| Crystal | Space group | Method | Result |
|---|---|---|---|
| Cu2SiTe4 | P-42m | r2SCAN+rVV10 | interband part of Im ε(ω) at a photon energy of 3 eV 5.7; interband part of Im ε(ω) at a photon energy of 5 eV 9.1 |
| La5YAu6 | Immm | r2SCAN | interband part of Im ε(ω) at a photon energy of 0.5 eV 60; interband part of Im ε(ω) at a photon energy of 0.75 eV 36; interband part of Im ε(ω) at a photon energy of 1 eV 26; interband part of Im ε(ω) at a photon energy of 1.25 eV 19; interband part of Im ε(ω) at a photon energy of 1.5 eV 14; interband part of Im ε(ω) at a photon energy of 2 eV 17 |
| Sc2Hf3Zn2 | R3m | r2SCAN | interband part of Im ε(ω) at a photon energy of 3 eV 15; interband part of Im ε(ω) at a photon energy of 5 eV 7.1 |
| La2Y2S3 | C2/m | r2SCAN+rVV10 | interband part of Im ε(ω) at a photon energy of 0.5 eV 49; interband part of Im ε(ω) at a photon energy of 0.75 eV 40; interband part of Im ε(ω) at a photon energy of 1 eV 26; interband part of Im ε(ω) at a photon energy of 1.25 eV 23; interband part of Im ε(ω) at a photon energy of 1.5 eV 16; interband part of Im ε(ω) at a photon energy of 2 eV 7.2 |
| Au4SnSb | F-43m | r2SCAN | interband part of Im ε(ω) at a photon energy of 0.5 eV 92; interband part of Im ε(ω) at a photon energy of 0.75 eV 52; interband part of Im ε(ω) at a photon energy of 1 eV 34; interband part of Im ε(ω) at a photon energy of 1.25 eV 25; interband part of Im ε(ω) at a photon energy of 1.5 eV 23; interband part of Im ε(ω) at a photon energy of 2 eV 18 |
| Nb2VRu5B2 | P4/mbm | r2SCAN | interband part of Im ε(ω) at a photon energy of 0.5 eV 5.1; interband part of Im ε(ω) at a photon energy of 0.75 eV 9.0; interband part of Im ε(ω) at a photon energy of 1 eV 17; interband part of Im ε(ω) at a photon energy of 1.25 eV 24; interband part of Im ε(ω) at a photon energy of 1.5 eV 33; interband part of Im ε(ω) at a photon energy of 2 eV 34 |
| ZrIr6Si4 | P-6m2 | r2SCAN | interband part of Im ε(ω) at a photon energy of 0.5 eV 32; interband part of Im ε(ω) at a photon energy of 0.75 eV 34; interband part of Im ε(ω) at a photon energy of 1 eV 19; interband part of Im ε(ω) at a photon energy of 1.25 eV 15; interband part of Im ε(ω) at a photon energy of 1.5 eV 18; interband part of Im ε(ω) at a photon energy of 2 eV 23 |
| HfMnCu4 | F-43m | r2SCAN | interband part of Im ε(ω) at a photon energy of 3 eV 13; interband part of Im ε(ω) at a photon energy of 5 eV 7.1 |